hexagonal LaCd5 intermetallic [P6/mmm] | PBEsol | compression modulus 66 GPa
rhombohedral Ba2SrCa3As6 (barium strontium calcium arsenide) [R32] | BEEF-vdW | compression modulus 38 GPa
trigonal Mn2AlSi2 (manganese aluminum silicide) [P-3m1] | PBEsol (remark: not the ground state) | compression modulus 120 GPa
InSnCu4 [F-43m] | MACE-MPA-0 (machine-learned potential) | compression modulus 84 GPa
orthorhombic LuAlTa2O8 (lutetium aluminum tantalum oxide) [Cmmm] | MACE-MPA-0 (machine-learned potential) | compression modulus 187 GPa
cubic Pd7Ga intermetallic [Fm-3m] | PBEsol | compression modulus 198 GPa
tetragonal ZrHfZn intermetallic [I4mm] | LDA | compression modulus 120 GPa
cubic ScRhNiZn intermetallic [F-43m] | HSE06 | compression modulus 147 GPa